a 2-atom Sb cluster on bare ZrN(100), lowest heaped or upright form by r2SCAN+rVV10 (remark: the program warned about an electronic state) => d_min(Sb-Sb) in the cluster 2.75 angstrom, shortest distance to a surface N atom 2.63 angstrom, Q_Bader of the cluster -1.00 e, net Hirshfeld spin moment of the cluster 1.6 μB, cluster–support adhesion energy, E_adh (gas-phase cluster fixed in the adsorbed geometry as reference, positive for binding) 2.51 eV
a 4-atom Sb cluster on 4H-SiC(0001), with one H on each top Si atom, lowest heaped or upright form by r2SCAN+rVV10 => d_min(Sb-Sb) in the cluster 2.82 angstrom, shortest distance to a surface H atom 3.33 angstrom, Q_Bader of the cluster 0.04 e, net Hirshfeld spin moment of the cluster 0.0 μB, cluster–support adhesion energy, E_adh (gas-phase cluster fixed in the adsorbed geometry as reference, positive for binding) 0.41 eV